loss of one H atom from adsorbed CH3C(CH3)OH to the Mo(110) surface, leaving CH3C(CH2)OH* and H* by optB88-vdW//rev-vdW-DF2 (remark: the same calculation in rev-vdW-DF2 missed its lab check) => forward activation barrier from the adsorbed reactant 0.45 eV
silicon nitride wet-etch step in which water, aided by H3PO4, cleaves the Si-N bond of the model cluster Si(NH2)2(OH)-N(SiH3)2 in aqueous solution, 3 additional explicit H₂O, etchant at 1 mol L⁻¹, associative reaction path by ωB97M-V/SMD//B3LYP-D4 (remark: this method missed its lab check) => electronic energy of the post-reaction complex with respect to the separated reactants -157.2 kJ mol⁻¹
cation–anion codoped Pca2₁ Hf0.5Zr0.5O2 (Nb on 6.25% of cation sites, N on 3.12% of anion sites), stress-free cell, one SQS of composition Hf15Zr15Nb2O62N2, uniform +P to -P reversal, polar ↔ spacer layers by DFT-r2SCAN (remark: the same calculation in r2SCAN+rVV10 missed its lab check; another path to the same state is lower; real films switch at far lower fields) => forward intrinsic coercive field (maximum-slope estimate from the switching path) 12.0 MV/cm, intrinsic coercive field for backward switching, from the steepest slope of the energy path 11.3 MV/cm
elemental silicon (Si), substitutional palladium, charge +1, spin 1/2, about C3v symmetry, nucleus: Si with 3 Si at 2.34 Å and 1 Pd at 2.40 Å, with the most spin by DD-PBE0 on HSE06 geometries => Voronoi spin population of the atom 0.258 electrons
interstitial F at the Σ3 (112)[1-10] symmetric tilt grain boundary in L12 Al3Sc, most stable interstitial site, one solute atom per 1.64 nm² by DFT-r2SCAN (remark: not checked against measurements) => segregation energy, E_seg, with the solute at an interstitial site in bulk Al3Sc as reference (negative for attraction) -1.14 eV
low-density amorphous InGaZnO4 (4.75 g/cm³), 24 Ga atoms, defect-free quenched configuration #5 by DFT-r2SCAN (remark: not checked against measurements; a learned potential made the glass) => standard deviation of per-atom Ga 1s binding-energy shifts in the initial-state approximation 0.23 eV, minimum initial-state Ga 1s binding energy shift relative to the mean -0.30 eV, most positive initial-state Ga 1s chemical shift from the average binding energy of these gallium atoms 0.45 eV
α-cristobalite SiO2(101) with 4.9 single silanols per nm², etch step (*O)3SiF + HF(g) + iPrOH(g) → (*O)2SiF2 + *OH + CH3(CH(CH3)(OH))(g) (HF breaking the Si-O back bond, with iPrOH as the proton's relay), 1.63 nm² cell by HSE06-D3(BJ)//r2SCAN+rVV10 with a ωB97M-V cluster correction (remark: not checked against measurements; a better way to the gas may need less) => desorption energy of the gas-phase product 0.73 eV
Ru2Al3 (I4/mmm), N trapped at a vacancy of Al, the lowest of the inequivalent Al sites, N next to 1 Al and 4 Ru by RPBE on rescaled r2SCAN geometries (remark: not checked against measurements) => interstitial N–vacancy binding energy without zero-point correction (positive = attractive) 0.70 eV, E_b(N–vacancy) for interstitial N (positive = bound, incl. r²SCAN ZPE) 0.72 eV
clean Co(0001) surface, surface Co atom (bonded to 9 Co, and to Cl of the adsorbate; 0.1 Å above the adsorbate-free surface's top heavy atom) beside intact adsorbed SiMe3Cl, at a coverage of 1.19/nm² by r2SCAN+rVV10 (remark: at best metastable, as a reacted form is lower) => smallest bonded Co–Co distance 2.46 Å, upper end of the Co–Co bond-length range 2.49 Å, Co–Cl bond length to the adsorbate 2.54 Å
amorphous Al2O3 surface with 7.2 OH groups per nm², band of the O-H stretch of OH bonded to two Al (the 2nd highest in wavenumber of 3 such; one mode per cell), lateral cell size 1.1 nm² by DFT-PBEsol (remark: one small patch, and a learned potential made the glass) => average length of the stretching bonds 0.980 Å
clean Ru(0001) surface, bis(ethylcyclopentadienyl)ruthenium adsorbed on a full inhibitor layer of benzotriazole (bound by benzotriazole → C6H5N3*; 1.9 per nm²), in-plane cell area 1.57 nm², pressure of the gas 10 Pa by transition-state theory on rev-vdW-DF2//r2SCAN+rVV10 (remark: not checked against measurements; with estimated vibrations) => log10 θ_eq of the intact molecule at 250 °C, neglecting reactions -6.1
zirconium trialuminide (Al3Zr) (Pm-3m), aluminum self-interstitial by DFT-r2SCAN (remark: not checked against measurements) => volume of migration -0.5 Å³, effective attempt frequency ν* from the Vineyard formula 4.0 THz, magnitude of the unstable-mode frequency at the saddle point 0.6 THz
HI* + O* → OH* + I* on tetragonal WSi2 (112), Si-terminated surface by RPBE//rev-vdW-DF2 (remark: not checked against measurements; the surface itself rearranges) => ΔE of reaction with adsorbates at infinite separation -1.94 eV
purple gold (AuAl2) (Fm-3m), chlorine dopant on an aluminum site by DFT-PBEsol (remark: not checked against measurements) => relative formation energy of Cl (most stable site = 0) under extreme Au-rich conditions, at which a native defect forms at no energy cost 0.00 eV, relative formation energy of Cl (most stable site = 0) under extreme Al-rich conditions, at which a native defect forms at no energy cost 1.24 eV, E_f − E_f,min for Cl sites at mid-range chemical potentials 0.00 eV
Ir(111) clean surface, reaction ZnEt* → Zn* + Et* (further dissociation; following ZnEt2 → ZnEt* + Et*; the grafted Zn is bonded to three Ir of the surface), 1.02 nm² slab cell by rev-vdW-DF2//r2SCAN+rVV10 (remark: not checked against measurements) => ΔE_rxn 0.09 eV
amorphous oxide with a metal composition of In:Ga:Zn = 2:1:1, Ga atom (bonded to 4 O; 3.88 Å from the defect) at an O vacancy holding one H (charge -1; as H on metal; the missing O was bonded to 3 In and 1 Ga; nearest metals In at 1.8 Å, In at 2.4 Å, Ga at 2.6 Å, In at 3.5 Å and In at 3.6 Å) by HSE06 on r2SCAN geometries (remark: such values missed their lab check; a learned potential made the glass; it may ionize in a larger cell; metals trap two of the electrons, and in HSE06 such forms are almost never as stable as charge +1; includes a lasting rearrangement of the glass) => C_Q (e²qQ/h) of ⁷¹Ga -19.1 MHz